Crystal & Space group & System & Theory & Remark & Result \\
\hline
gas-phase reaction SiF2(CH3)2 → SiF(CH2)(CH3) + HF & - & - & r²SCAN-D4//PBE0-D3(BJ) & the same calculation in ωB97M-V missed its lab check on main-group barriers; the saddle lies below the separated products & one-step enthalpy of activation, 298 K 359.1 kJ mol⁻¹ \\
amorphous In-Ga-Zn oxide (In:Ga:Zn = 1:1:2) & - & Ga atom (bonded to 4 O; 3.59 Å from the defect) at an O vacancy (charge +2; the missing O was bonded to 2 Ga and 1 Zn; nearest metals Zn at 1.9 Å, Ga at 2.2 Å, Zn at 2.5 Å, Zn at 2.6 Å and Ga at 2.9 Å) & r²SCAN & such values missed their lab check; a learned potential made the glass; includes a lasting rearrangement of the glass & quadrupole interaction constant C_Q of the ⁷¹Ga nucleus 12.3 MHz; electric field gradient asymmetry parameter 0.83 \\
gaseous CHClBrI & - & name: bromochloroiodomethane & ωB97X-D3(BJ) & - & bromine–carbon–iodine angle 111 °; chlorine–carbon–hydrogen angle 108 °; chlorine–carbon–iodine angle 112 °; hydrogen–carbon–iodine angle 107 ° \\
HfSiO$_4$ & I4$_1$/amd & F dopant on an O site, charge 0, spin 1/2, about Cs symmetry, nucleus: O with 1 Si at 1.61 Å and 2 Hf at 2.17 Å, 1.61 Å from the atom with the most spin & r²SCAN on HSE06 geometries & this charge is never the stable one; in a test radical the isotropic part was over 25% off the all-electron value & ¹⁷O isotropic hyperfine coupling constant -68.0 MHz; uniaxial hyperfine constant b of the oxygen-17 nucleus (A∥ = a + 2b) -9.18 MHz \\
RhBi$_3$ & Pnma & relaxed using the r2SCAN functional, b the shortest axis and c the longest & HSE06 + Boltzmann transport with a constant mean free path & the same calculation in r2SCAN missed its lab check; without dispersion, so weakly bound layers or chains may lie too far apart; the mean Hall coefficient's sign depends on the scattering that is assumed; so anisotropic that a polycrystal's value can lie far from the mean & ordinary R$_H$ (B ∥ a, B → 0, 295 K) 1.10 ×10⁻¹⁰ m³/C; 295 K ordinary Hall coeff. (low field, B along b, − for electrons, + for holes) 0.548 ×10⁻¹⁰ m³/C; R$_H$ (ordinary, B → 0, B ∥ c, T = 295 K, negative if electron-like) 5.68 ×10⁻¹⁰ m³/C; ordinary ⟨R$_H$⟩ (295 K, B → 0, orientation average) 2.44 ×10⁻¹⁰ m³/C \\
amorphous SiO2 with 4.1 OH per nm² & - & reaction Mo(CO)6 → Mo(CO)5* + CO at a full inhibitor layer of bis(dimethylamino)dimethylsilane (bound by SiMe2(NMe2)2 + H* → SiC4H12N* + C2H7N; 2.1 per nm²), less one molecule per cell,, 1.45 nm² cell & optB88-vdW//r²SCAN+rVV10 & not checked against measurements; one patch of a glass that a learned potential made; the reference layer relaxed to a lower form; the slab has a lower form & apparent activation energy relative to the separated reactants 0.59 eV; activation barrier from the adsorbed state 1.40 eV; transition-state destabilization by the inhibitor (positive if raised), inhibited minus uninhibited surface at their respective best sites 0.44 eV; adsorbed-product state energy with respect to the isolated reactants 0.42 eV; reaction energy to the fully separated products, referenced to the separated reactants 0.67 eV \\
Ru$_2$Al$_3$ & I4/mmm & Ti dopant on an Al site, crystallographic Al site with multiplicity 4 and Wyckoff letter e & r²SCAN & not checked against measurements & formation energy relative to the most stable Ti site in the extreme Ru-rich limit, where a native defect has zero formation energy 0.23 eV; formation energy relative to the most stable Ti site in the extreme Al-rich limit, where a native defect has zero formation energy 0.23 eV; formation energy relative to the most stable Ti site, at the midpoint of the chemical potential range 0.23 eV \\
InGaZnO$_4$ in a low-density amorphous state at 5.24 g/cm³ & - & H atom (neighbours Ga at 1.60 Å (which has 3 O), Zn at 1.93 Å (3 O); nearest O at 2.69 and 2.72 Å) at an O vacancy holding two H (charge +1; as two H on metals; the missing O was bonded to 2 Ga and 2 Zn; nearest metals Ga at 1.8 Å, Zn at 2.1 Å, Ga at 2.7 Å, Zn at 3.0 Å and Zn at 3.6 Å) & LAK on r²SCAN geometries & a learned potential made the glass; the structure isn't a minimum in HSE06; this form is never the stable one in HSE06 & s-orbital spin population in the atom's PAW sphere 0.002 electrons \\
wurtzite ZnO & - & interstitial H complexed with a Zn vacancy defect, charge 0, spin 1/2, about C1 symmetry, nucleus: O with 3 Zn at 1.90 to 1.91 Å, 3.46 Å from the atom with the most spin, mean of 2 alike & PBEsol on HSE06 geometries & - & ¹⁷O isotropic hyperfine coupling constant -2.75 MHz; uniaxial hyperfine constant b of the oxygen-17 nucleus (A∥ = a + 2b) -6.86 MHz; quadrupolar coupling constant χ of oxygen-17 2.83 MHz; Voronoi spin population of the atom 0.044 electrons \\
reaction cyclo[C(CHC)CHCHCHCH]* → CHCHCHC(CH)CHC* on Ru(0001) precovered with 2.0 CN per nm² & - & A = 1.02 nm² & rev-vdW-DF2 & not checked against measurements & Δ$_r$E for separately adsorbed species 0.48 eV \\
adsorption system of SF$_6$ on hydroxylated Al$_2$O$_3$(0001) (α phase), 15.3 bridging OH nm^-2 & - & 0.73 intact molecules per nm² & r²SCAN+rVV10 & - & slab deformation energy 0.00 eV; molecular deformation energy on adsorption 0.00 eV; interaction energy between the distorted adsorbate and distorted surface -0.27 eV; nonlocal dispersion contribution to the adsorption energy -0.20 eV \\
gas-phase dissociative ionization e⁻ + MoO(OMe) → MoO⁺ + OCH3 + 2 e⁻ & - & - & CCSD(T)//ωB97X-D3(BJ) & not checked against measurements; some of this molecule's thresholds have a large triples correction; a ground state's spin is unsure & 0 K thermochemical threshold energy 12.04 eV \\
F⁻ formation from gaseous OF$_2$ by electron-induced ion-pair dissociation, leaving OF⁺ & - & - & B2GP-PLYP-D3(BJ)//ωB97X-D3(BJ) & not checked against measurements & 0 K thermochemical threshold energy 10.80 eV \\
Al$_3$Sc & Pm$\bar{3}$m & La dopant on a Sc site & r²SCAN & - & QTAIM atomic charge q(La) 0.57 e; magnetic moment on the La atom 0.0 μ_B; V$_{rel}$ 17.7 Å³; shortest La-Al interatomic distance 2.98 angstrom \\
R3m InGaZnO$_4$ with 25% of the Ga atoms replaced by Ta (3.1×10²¹ cm⁻³) & - & Ga and Zn on separate crystal planes, periodically arranged neutral dopants, cell fixed to the undoped r2SCAN one, spin-orbit interaction omitted & r²SCAN & not checked against measurements; dopant states pin the Fermi level, so the carrier count is an estimate & Fermi level relative to the conduction band minimum in the rigid-band model of the undoped host with the same number of electrons 2.204 eV; DOS at the Fermi level in the rigid-band approximation (undoped host, same electron density) 3.9e+21 per eV per cm³ \\
3C-SiC & F$\bar{4}$3m & Cu dopant on a Si site & DD-RSH-CAM & this method missed its lab check & upper limit of the stable charge-state range 1 e; minimum stable charge state -2 e \\
ZrO$_2$ (Pca2₁) doped with Ce at 6.25% of the cation sublattice & - & (001)-oriented film at -1% epitaxial strain, biaxial, one Zr$_{30}$Ce$_2$O$_{64}$ special quasirandom structure, uniform switching in which polar layers become spacers and vice versa & HSE06 on r²SCAN+rVV10 geometries & - & theoretical band gap (at the transition state) 4.19 eV \\
an antiparallel bilayer of MoS2 in AbA BaB stacking & - & sites lettered from the bottom, anions in capitals & r²SCAN+rVV10 & not checked against measurements & vacuum-aligned VBM at Γ (upper-side vacuum) -5.725 eV; layer-projected weight of the valence band maximum (VBM) on layer 1 from the bottom 50 %; layer-projected weight of the valence band maximum (VBM) on layer 2 from the bottom 50 %; E$_{CBM}$(K) − E$_{vac}$ (top side) -4.382 eV; fraction of the CBM state localized on layer 1 from the bottom 50 %; fraction of the CBM state localized on layer 2 from the bottom 50 % \\
CH$_2$CH_ads → CH$_2$C_ads + H_ads on silicon-terminated tetragonal WSi$_2$(112) & - & - & harmonic transition-state theory on optB88-vdW//rev-vdW-DF2 & the same calculation in rev-vdW-DF2 missed its lab check on barriers; the barrier may be too low, as DFT didn't follow the whole path & log₁₀ of the forward rate constant k$_f$ (s⁻¹) at 200 °C 3.5; log₁₀ of the forward rate constant k$_f$ (s⁻¹) at 300 °C 5.2; log₁₀ of the forward rate constant k$_f$ (s⁻¹) at 400 °C 6.4 \\
NiAl bicrystal (CsCl structure type) with Ni atoms replaced by P at its Σ9 (221)[1$\bar{1}$0] symmetric tilt boundary & - & 1.35 solute atoms/nm² & r²SCAN & not checked against measurements; a lower structure may exist & lowest segregation energy relative to the same kind of site in bulk NiAl (negative if bound) -1.77 eV \\
amorphous mixed oxide of indium, gallium and zinc in the atomic proportions 2:1:1 & - & Zn atom (bonded to 4 O; 3.53 Å from the defect) at an O vacancy holding one H (charge -1; as H on metal; the missing O was bonded to 2 Ga and 1 Zn; nearest metals Ga at 1.7 Å, Ga at 1.9 Å, Zn at 2.4 Å, Ga at 2.6 Å and Ga at 3.7 Å) & r²SCAN & not checked against measurements; a learned potential made the glass; the structure isn't a minimum in HSE06; metals trap two of the electrons, and in HSE06 such forms are almost never as stable as charge +1; without the cell's charged background, about 0.2 eV higher per unit of positive charge; with the core hole its sign may differ & Zn 1s binding energy shift in the initial-state approximation, relative to the Zn mean in the pristine film -0.18 eV; initial-state zinc 1s core-electron binding energy minus that of the same atom without the defect 0.05 eV \\
B20 CoSi & P213 & Mo on Co's site & r²SCAN & not checked against measurements & lowest principal elastic dipole moment (positive sign: defect expands the lattice) 16.4 eV; second-largest principal component of the elastic dipole tensor (positive if the defect expands the lattice) 16.4 eV; highest principal component of the elastic dipole tensor, P$_{max}$ (positive for expansion of the host) 18.2 eV \\
PtSi & Pnma & off-center H on Si's site & r²SCAN + defect scattering theory & not checked against measurements; the crystal distorts easily, so it may depend on the cell & isotropic average of the dilute-limit defect resistivity per at.% 14.2 μΩ cm per at.% \\
the reaction NH2* + O* → NH* + OH* on Rh(111) & - & - & rev-vdW-DF2 & this method missed its lab check & E$_{TS}$ − E$_{IS}$, with the reactants adsorbed separately as the initial state 1.23 eV \\